Calculated properties

crystal	symmetry	system	theory	remark	result
Ti adatom on bare RuAl(110)	-	-	transition-state theory on rev-vdW-DF2	the same calculation in r2SCAN+rVV10 missed its lab check on barriers	adatom hop rate per path along the easy diffusion direction at 25 °C 1.3e-07 s⁻¹; adatom hop rate per path along the easy diffusion direction at 100 °C 0.0015 s⁻¹; adatom hop rate per path along the easy diffusion direction at 250 °C 63 s⁻¹; adatom hop rate per path along the easy diffusion direction at 400 °C 23000 s⁻¹
normal spinel magnesium aluminum oxide	-	Pd substituting for Al	DD-RSH-CAM	-	highest stable charge state 1 e; lowest stable charge state q -3 e
sapphire (aluminium oxide)	-	Cu substituting for Al, net spin moment: 2 μB for charge 0, 1 μB for charge -1	HISS + one-dimensional multiphonon theory with HSE06 coupling	the carrier changes its orbital on the way; other routes probably dominate; such values missed their lab check badly, and real capture can be far faster	direct non-radiative multiphonon capture cross-section for holes at room temperature, defect initially in charge state -1 8.1e-21 cm²
Mg on Ga's site with added H near the interface of pseudomorphic Al0.25Ga0.75N on GaN(0001)	-	3.7 Å into the GaN from its (0001) gallium-face interface with Al0.25Ga0.75N (interface 1)	DFT-r2SCAN	one site in one model; not checked against measurements	reaction energy ΔE of passivation by atom exchange with H2 molecules, for a Fermi level in the middle of the GaN band gap (ΔE < 0 if exothermic) 0.13 eV
Si(110) with all other surface sites terminated by H	-	reaction Ga(CH3)2* + H* → GaCH3* + CH4(g) (elimination from an adsorbed fragment; the group's CH3 leaves with the other site's H, and its Ga atom bonds to that site) at two bonded surface atoms (Si-Ga(CH3)2 and Si-H), periodic cell with a 1.25 nm² cross section	transition-state theory on RPBE//r2SCAN+rVV10	not checked against measurements	log₁₀(k/s⁻¹) for barrier crossing at 400 °C -1.7; log₁₀(k/s⁻¹) for barrier crossing at 600 °C 1.7; log₁₀(k/s⁻¹) for barrier crossing at 800 °C 3.8; log₁₀(k/s⁻¹) for barrier crossing at 1000 °C 5.3
a-InZnO (In:Zn = 2:1)	-	O atom (bonded to 4 In; 3.76 Å from the defect) at an O vacancy (charge 0; the missing O was bonded to 3 In; nearest metals In at 1.9 Å, In at 2.0 Å, In at 2.5 Å, Zn at 3.0 Å and Zn at 3.1 Å)	DFT-r2SCAN	such values missed their lab check; a learned potential made the glass	¹⁷O quadrupole coupling C_Q (eQV_zz/h) 2.74 MHz; EFG asymmetry parameter η 0.32
gallium(III) arsenide	-	Ta at an interstitial site, net spin moment: 2 μB for charge +1, 1 μB for charge 0	HSE06 + one-dimensional multiphonon theory	other routes probably dominate; depends on where the coupling is taken; such values missed their lab check badly, and real capture can be far faster	direct MPE electron capture cross section at room temperature (initial charge +1) 6.3e-18 cm²; direct MPE electron capture cross section at 150 K (initial charge +1) 6.8e-18 cm²; direct MPE electron capture cross section at 450 K (initial charge +1) 5e-18 cm²; C_n (300 K, direct multiphonon capture, defect charge q = +1 before capture) 3e-10 cm³/s; activation energy of the electron capture cross-section near 300 K, charge state +1 -0.01 eV
reactant complex of the gas-phase ligand exchange NiCp(NO) + AlH3 → NiH(NO) + AlH2Cp	-	total electron spin 0	ωB97X-D3(BJ)	spin-contaminated	Ni–C distance (bond broken in the reaction) 2.13 Å; Ni-C Mayer bond order (bond broken by the reaction) 1.86; Al–H distance (bond broken in the reaction) 1.59 Å; Al-H Mayer bond order (bond broken by the reaction) 0.94; r(Ni–H) for the bond made in the reaction 3.22 Å; Mayer bond order of the new Ni–H bond made by the reaction 0.00
Mo	Im-3m	ordered alloy with Cr on 1 of 16 Mo sites, neutral Mo15Cr cell of symmetry Pm-3m, in tension along [100], other stresses relaxed	DFT-r2SCAN	run without spin, though a magnetic state lies lower at the highest stress	ε_trans (⊥ load, ⊥ [010]) at ε_axial = +1% -0.2 %; ε_trans (⊥ load, ⊥ [010]) at ε_axial = +2.5% -0.6 %; ε_trans (⊥ load, ⊥ [010]) at ε_axial = +5% -1.2 %; ε_trans (⊥ load, ⊥ [010]) at ε_axial = +7.5% -1.8 %; ε_trans (⊥ load, ⊥ [010]) at ε_axial = +10% -2.4 %; ε_trans (⊥ load, ⊥ [010]) at ε_axial = +11.2% -2.9 %
gas-phase fragmentation of MoCl5(NiPr2) into separated NiPr2⁺ (isomerized) and MoCl5⁻ ions by inelastic electron scattering	-	-	ωB97M-V//ωB97X-D3(BJ)	not checked against measurements; far from the other functionals; spin-contaminated	thermodynamic threshold energy at 0 K 1.28 eV
gaseous SnMe3(NC4H8)	-	name: trimethyl(pyrrolidino)tin	G0W0@ωB97X-D3(BJ)//ωB97X-D3(BJ)	not checked against measurements	binding energy of occupied level 8 counted down from the HOMO, degenerate levels counted once 14.0 eV; binding energy of occupied level 9 counted down from the HOMO, degenerate levels counted once 14.4 eV; binding energy of occupied level 10 counted down from the HOMO, degenerate levels counted once 14.6 eV; binding energy of occupied level 11 counted down from the HOMO, degenerate levels counted once 16.3 eV; binding energy of occupied level 12 counted down from the HOMO, degenerate levels counted once 18.8 eV; binding energy of occupied level 13 counted down from the HOMO, degenerate levels counted once 18.9 eV
a-InGaZnO (In:Ga:Zn = 2:3:1)	-	Ga atom (bonded to 4 O at 1.82 to 1.93 Å), defect-free, melt-quenched sample 3	DFT-r2SCAN	such values missed their lab check; a learned potential made the glass	⁷¹Ga quadrupole coupling C_Q (eQV_zz/h) 20.4 MHz; EFG asymmetry parameter η 0.32
a-InGaZnO (In:Ga:Zn = 1:4:1)	-	Zn atom (bonded to 3 O; to 4 O without the defect; 1.92 Å from the defect) at an O vacancy (charge 0; the missing O was bonded to 1 Ga and 2 Zn; nearest metals Zn at 1.5 Å, Ga at 1.7 Å, Zn at 1.9 Å, Ga at 3.2 Å and In at 3.6 Å)	DFT-r2SCAN	such values missed their lab check; a learned potential made the glass; includes a lasting rearrangement of the glass; the sign means little, as η is near 1	⁶⁷Zn NQCC (C_Q) -29.3 MHz; EFG asymmetry parameter η 0.91
bare TiO2 rutile (110) surface	-	Al atom (in C2H6Al; bonded to 2 C, and to 2 O of the surface) of the adsorbed product of the step AlMe3 → AlMe2* + Me*, surface coverage 0.87 nm⁻²	PBEsol ΔSCF on r2SCAN+rVV10 geometries	not checked against measurements; the product may have lower forms	core-level shift (CLS) of Al 2p3/2 relative to aluminum coordinated to 3 C in the free AlMe3 molecule -0.94 eV
Ga diffusion along the coincidence interface of Cu(111) with N-terminated WC-type TaN(0001)	-	matched at 4:3 surface cells, rotated by 30°, TaN strained by -0.6% and -0.6%	DFT-PBEsol	the same calculation in r2SCAN missed its lab check; an idealized interface	total activation energy for diffusion along [-101] 1.07 eV; total activation energy for diffusion along [1-21] 1.07 eV; activation energy in the easiest direction minus the bulk value -0.90 eV; lowest grain-boundary diffusion activation energy relative to bulk, including the segregation energy -0.95 eV
a-InGaZnO (In:Ga:Zn = 1:3:2)	-	Ga atom (bonded to 5 O; to 4 O without the defect; 3.49 Å from the defect) at an O vacancy (charge +2; the missing O was bonded to 2 Ga and 1 Zn; nearest metals Ga at 1.9 Å, Zn at 2.6 Å, Ga at 2.6 Å, Ga at 3.3 Å and Zn at 3.4 Å)	HSE06 on r2SCAN geometries	such values missed their lab check; a learned potential made the glass	⁷¹Ga quadrupole coupling C_Q (eQV_zz/h) -8.9 MHz
a-InGaZnO (In:Ga:Zn = 2:1:1)	-	In atom (bonded to 5 O; 3.33 Å from the defect) at an O vacancy (charge +2; the missing O was bonded to 1 In and 2 Ga; nearest metals Ga at 1.7 Å, Ga at 2.2 Å, In at 2.3 Å, Zn at 3.1 Å and In at 3.3 Å)	HSE06 on r2SCAN geometries	such values missed their lab check, which had only other elements; a learned potential made the glass; includes a lasting rearrangement of the glass	¹¹⁵In NMR quadrupolar coupling parameter C_Q 114 MHz
O vacancy near the interface of amorphous Al2O3 on one-layer MoS2	-	3-coordinated site (all Al) in amorphous Al2O3, 3.8 Å away from interface 2	HISS	one site in one model; one charge is only metastable; a nearby site is lower; a lower state of another sort isn't counted; not converged with the cell's size; a lower structure may be missing; the same calculation in HSE06 missed its lab check	(+2/+1) charge transition level above the VBM of monolayer MoS2 2.30 eV
a-InGaO (In:Ga = 1:2)	-	O atom (bonded to 1 In and 3 Ga; to 3 Ga without the defect; 2.43 Å from the defect) at interstitial H (charge -1; as H on metal; nearest metals Ga at 1.7 Å, In at 2.1 Å, Ga at 2.5 Å, Ga at 3.1 Å and Ga at 3.4 Å)	HSE06 on r2SCAN geometries	such values missed their lab check; a learned potential made the glass; usually not the lowest form at this charge	¹⁷O quadrupole coupling C_Q (eQV_zz/h) 3.17 MHz
the reaction cyclo[C(CH2CH3)(SiCl2)CHCHCHCH]* → (EtCp)* + SiCl2* on Co/Si-terminated CoSi2(110)	-	-	rev-vdW-DF2	-	d(C–Si) at the transition state for the bond being cleaved 2.60 Å; absolute value of the transition-state imaginary frequency, frozen slab 138 cm^-1; net charge on the adsorbate at the saddle point (Bader partitioning) -0.59 e; zero-point energy correction to the forward activation energy -0.05 eV
Si–O bond cleavage by HF in the low-k organosilicate cluster model Si(CH3)F2-OSiH3 in aqueous solution	-	3 extra explicit H2O, [etchant] = 1 M, associative pathway	PBE0-D3(BJ)/SMD//B3LYP-D4	this method missed its lab check; the change with temperature is unreliable	per-bond log10 TST rate (rate in s⁻¹) for 1 M etchant at T = 80 °C 3.0
α-AlF3	R-3c	Ba on Al's site	DFT-r2SCAN	this charge state isn't settled	nearest-neighbour distance d_NN of Ba (neighbour: F), charge 0 2.36 Å; barium displacement from the lattice site in the 0 charge state 0.77 Å; nearest-neighbour distance d_NN of Ba (neighbour: F), charge -1 2.36 Å; barium displacement from the lattice site in the -1 charge state 0.49 Å
monoclinic zirconium oxide	-	Tc substituting for Zr, net spin moment: 1 μB for charge +2, 2 μB for charge +1	HISS	such values missed their lab check	Franck–Condon relaxation energy in charge state +2 after a vertical transition from charge state +1 1.05 eV; Huang–Rhys factor in charge state +2, starting from the geometry of charge state +1 23; effective mode energy in charge state +2, one-dimensional +2/+1 configuration coordinate 39 meV; Franck–Condon relaxation energy in charge state +1 after a vertical transition from charge state +2 1.14 eV; Huang–Rhys factor in charge state +1, starting from the geometry of charge state +2 26; effective mode energy in charge state +1, one-dimensional +2/+1 configuration coordinate 38 meV
reaction SiH3-H + OH⁻ in water with N(CH3)4⁺, breaking the Si-H bond	-	microsolvated by 3 additional H2O, c(preassociated etchant) = 1 mol/L, associative path	r2SCAN-D4/SMD//B3LYP-D4	this method missed its lab check; rough, as its top isn't a saddle	Gibbs energy of activation at 25 °C taken as the largest increase from the reactants or any preceding minimum 46.9 kJ mol⁻¹; log10 of the per-bond transition state theory rate in s⁻¹ at 25 °C with 1 M preformed etchant complex 4.6
magnesia	-	Al substituting for Mg neighboring the Mg vacancy, charge +1, spin 1, about C2v symmetry, nucleus: O with 5 Mg at 2.02 to 2.06 Å, 3.05 Å from the atom with the most spin, mean of 2 alike	r2SCAN on HSE06 geometries	-	nuclear quadrupole coupling constant of ¹⁷O -0.66 MHz; spin density integrated over the atom's Voronoi cell 0.099 electrons
gas-phase protolysis Ti(CH3)2Cp2 + HI → Ti(CH3)Cp2I + CH4	-	-	PW6B95-D3(BJ)//ωB97X-D3(BJ)	the same calculation in ωB97M-V missed its lab check on activation energies	TS enthalpy at 298 K relative to separated reactants (singlet pathway, step 1 of 2) -3.6 kJ mol⁻¹
gallium(III) antimonide	No. 216	substitutional Cu on the Ga site at the Ga-core 30° Shockley partial, Burgers vector 1/6⟨112⟩, line along ⟨110⟩, glide plane (111), core structure: glide set, with its core atoms paired along the line, one defect per 17.3 Å of line	DFT-r2SCAN	not checked against measurements	core-site defect level (0/-1) above bulk E_v 0.23 eV; core-site defect level (-1/-2) above bulk E_v 0.33 eV; ε(0/-1) − E_VBM in the bulk 0.05 eV; ε(-1/-2) − E_VBM in the bulk 0.14 eV
rhombohedral Sb2Te3	R-3m	C on Sb's site	DFT-HSE06	an unsure finite-size correction; spin-orbit coupling matters here, and is left out; a charge may not be stable; this method missed its lab check	(0/+1) thermodynamic transition level above the valence band edge 0.16 eV; (-1/0) thermodynamic transition level above the valence band edge 0.30 eV
a single Zn adatom on Nb(110)	-	-	transition-state theory on RPBE with r2SCAN+rVV10's prefactor	the same calculation in r2SCAN+rVV10 missed its lab check on barriers; only a scale, as the barrier is under 3 kT	adatom hop rate per path along the easy diffusion direction at 250 °C 1.3e+11 s⁻¹; adatom hop rate per path along the easy diffusion direction at 400 °C 2.1e+11 s⁻¹
germanium	-	Bi substitutional neighboring H at an interstitial site, C_3v configuration in the 0 charge state, lattice constants fixed at measured values	RPBE	the cell may be too small	H–Ge bond length at the defect (64-site supercell, single k-point) 1.596 Å
Ga vacancy with added 3 H near the interface of Al2O3 on As-terminated In0.5Ga0.5As(001)	-	depth 5.4 Å in the In0.5Ga0.5As, upper As-terminated (001) face against Al2O3, interface 1	DFT-HSE06	one site in one model	total spin moment in charge state +1 1 μ_B; largest atomic Hirshfeld spin population, on As, charge state +1 0.46 μ_B
a-GaZnO (Ga:Zn = 1:1)	-	Ga atom (bonded to 4 O; 3.19 Å from the defect) at an O vacancy holding one H (charge +1; as H on metal; the missing O was bonded to 2 Ga and 1 Zn; nearest metals Ga at 1.8 Å, Zn at 2.1 Å, Ga at 2.8 Å, Zn at 2.9 Å and Ga at 3.2 Å)	LAK on r2SCAN geometries	such values missed their lab check; a learned potential made the glass	⁷¹Ga quadrupole coupling C_Q (eQV_zz/h) 14.2 MHz